Computed values

crystal  method  remark  result
one Cd atom on free-standing monolayer GaSe with one Se vacancy in the upper face  HSE06+rVV10 on r²SCAN+rVV10 geometries  the same calculation in r2SCAN+rVV10 missed its lab check  energy relative to the free atom (at the transition state for passing through) 1.29 eV; energy relative to an adatom on the pristine sheet (at the transition state for passing through) 1.47 eV
one Cs atom on free-standing monolayer GaSe with one Se vacancy in the upper face  rev-vdW-DF2 on r²SCAN+rVV10 geometries  the same calculation in r2SCAN+rVV10 missed its lab check; may not be converged  energy relative to the free atom (at the transition state for passing through) 2.22 eV; energy relative to an adatom on the pristine sheet (at the transition state for passing through) 3.67 eV
one F atom on free-standing graphene with a six-atom hole (one ring) whose 6 rim atoms each carry one F  HSE06-D3(BJ) on r²SCAN+rVV10 geometries  r2SCAN+rVV10 missed the one such barrier measured; changing places with one of the sheet's atoms may be far easier; changing places with one of the sheet's atoms is probably far easier; partly strain, at r2SCAN+rVV10's lattice constant  energy relative to the free atom (at the transition state for passing through) 0.65 eV; energy relative to ½ F2 (at the transition state for passing through) 1.41 eV; energy relative to an adatom on the pristine sheet (at the transition state for passing through) 1.89 eV
Ca adatom on a free-standing GaS monolayer containing a single top-layer S vacancy  HSE06+rVV10 on r²SCAN+rVV10 geometries  the same calculation in r2SCAN+rVV10 missed its lab check  energy relative to the free atom (at the transition state for passing through) -0.71 eV; energy relative to an adatom on the pristine sheet (at the transition state for passing through) 0.80 eV
lone Si atom on a single substrate-free layer of pristine 2D h-BN  HSE06-D3(BJ) on r²SCAN+rVV10 geometries  r2SCAN+rVV10 missed the one such barrier measured; bonds of the sheet break open; partly strain, at r2SCAN+rVV10's lattice constant  energy relative to the free atom (at the transition state for passing through) 4.94 eV
one Si atom on free-standing graphene with a trivacancy  rev-vdW-DF2 on r²SCAN+rVV10 geometries  r2SCAN+rVV10 missed the one such barrier measured; bonds of the sheet break open; the top is no saddle, but the path's highest minimum; partly strain, at r2SCAN+rVV10's lattice constant  energy relative to the free atom (at the transition state for passing through) -7.69 eV; energy relative to an adatom on the pristine sheet (at the transition state for passing through) -7.01 eV
Re adatom on free-standing 1H-phase MoS₂ monolayer with three missing S columns about a single ring  HSE06+rVV10 on r²SCAN+rVV10 geometries  the same calculation in r2SCAN+rVV10 missed its lab check  energy relative to the free atom (at the transition state for passing through) -5.32 eV; energy relative to an adatom on the pristine sheet (at the transition state for passing through) -4.00 eV
single F atom on free-standing 1L h-BN with a four-atom vacancy of one N plus its three first neighbours  HSE06-D3(BJ) on r²SCAN+rVV10 geometries  r2SCAN+rVV10 missed the one such barrier measured; bonds of the sheet break open; partly strain, at r2SCAN+rVV10's lattice constant  energy relative to the free atom (at the transition state for passing through) -2.83 eV; energy relative to ½ F2 (at the transition state for passing through) -2.07 eV; energy relative to an adatom on the pristine sheet (at the transition state for passing through) -1.75 eV
single Se atom on free-standing 1L h-BN with a single B vacancy rimmed by 3 substitutional O atoms  rev-vdW-DF2 on r²SCAN+rVV10 geometries  r2SCAN+rVV10 missed the one such barrier measured; bonds of the sheet break open; partly strain, at r2SCAN+rVV10's lattice constant  energy relative to the free atom (at the transition state for passing through) 2.62 eV; energy relative to an adatom on the pristine sheet (at the transition state for passing through) 3.28 eV
one Zr atom on free-standing 1H-MoS₂ single layer with one column of S (upper and lower) substituted by O  rev-vdW-DF2 on r²SCAN+rVV10 geometries  the same calculation in r2SCAN+rVV10 missed its lab check  energy relative to the free atom (at the transition state for passing through) -1.81 eV; energy relative to an adatom on the pristine sheet (at the transition state for passing through) 1.59 eV
one Re adatom on free-standing monolayer h-BN with a Stone-Wales defect  r²SCAN+rVV10  this method missed its lab check  energy relative to the free atom (at the transition state for passing through) 0.20 eV; energy relative to bulk Re (at the transition state for passing through) 8.16 eV; energy relative to an adatom on the pristine sheet (at the transition state for passing through) 0.42 eV
one Cl atom on free-standing graphene with a divacancy whose 4 rim atoms are replaced by N and O in turn  r²SCAN+rVV10  r2SCAN+rVV10 missed the one such barrier measured; bonds of the sheet break open  energy relative to the free atom (at the transition state for passing through) 1.37 eV; energy relative to ½ Cl2 (at the transition state for passing through) 2.66 eV; energy relative to an adatom on the pristine sheet (at the transition state for passing through) 2.25 eV
Zn single atom on free-standing 1L 1T-PtSe₂ with one V_Pt  HSE06+rVV10 on r²SCAN+rVV10 geometries  the same calculation in r2SCAN+rVV10 missed its lab check; may not be converged; the highest hop lies on one face, not in the crossing  energy relative to the free atom (at the transition state for passing through) -0.28 eV; energy relative to an adatom on the pristine sheet (at the transition state for passing through) -0.09 eV
one Pb atom on free-standing monolayer 1H-NbS2 with two S vacancies, one in each face and as close as they can be  RPBE on rev-vdW-DF2 geometries  the same calculation in r2SCAN+rVV10 missed its lab check  energy relative to the free atom (at the transition state for passing through) -0.69 eV; energy relative to an adatom on the pristine sheet (at the transition state for passing through) 2.65 eV
one V atom on a free-standing 1H-WSe₂ sheet with an O impurity on one Se site of the upper surface  r²SCAN+rVV10  this method missed its lab check; the path crosses beside the opening  energy relative to the free atom (at the transition state for passing through) -0.12 eV; energy relative to bulk V (at the transition state for passing through) 4.79 eV; energy relative to an adatom on the pristine sheet (at the transition state for passing through) 1.42 eV
one P atom on free-standing pristine monolayer 1H-WSe2  RPBE-D3(0) on r²SCAN+rVV10 geometries  r2SCAN+rVV10 missed the one such barrier measured; bonds of the sheet break open; partly strain, at r2SCAN+rVV10's lattice constant  energy relative to the free atom (at the transition state for passing through) 1.37 eV
Zr/1H-MoSe₂ free-standing monolayer with a four-Se vacancy cluster made of two adjacent empty columns (one Zr atom)  HSE06+rVV10 on r²SCAN+rVV10 geometries  the same calculation in r2SCAN+rVV10 missed its lab check  energy relative to the free atom (at the transition state for passing through) -6.54 eV; energy relative to an adatom on the pristine sheet (at the transition state for passing through) -3.96 eV
one Br atom + pristine 1L-WS₂ (1H phase, no substrate)  r²SCAN+rVV10  r2SCAN+rVV10 missed the one such barrier measured; bonds of the sheet break open; new bonds form within the sheet  energy relative to the free atom (at the transition state for passing through) 9.15 eV; energy relative to ½ Br2 (at the transition state for passing through) 10.31 eV
one O atom on free-standing monolayer h-BN with a divacancy  r²SCAN+rVV10  not checked against measurements; roughly relaxed, and needn't be a minimum or a saddle  energy relative to the free atom (held at the neck of the widest channel) -7.90 eV
one Re atom on a free-standing 1H-MoSe₂ sheet missing one complete MoSe_6 trigonal prism  rev-vdW-DF2 on r²SCAN+rVV10 geometries  the same calculation in r2SCAN+rVV10 missed its lab check; includes a lasting relaxation of the sheet; the empty opening is metastable  energy relative to the free atom (at the transition state for passing through) -7.07 eV; energy relative to an adatom on the pristine sheet (at the transition state for passing through) -5.66 eV
one S atom + pristine 1L-MoS₂ (1H phase, no substrate)  r²SCAN+rVV10  r2SCAN+rVV10 missed the one such barrier measured; bonds of the sheet break open; the guest pulls one of the sheet's atoms from its place; changing places with one of the sheet's atoms may be far easier  energy relative to the free atom (at the transition state for passing through) 3.58 eV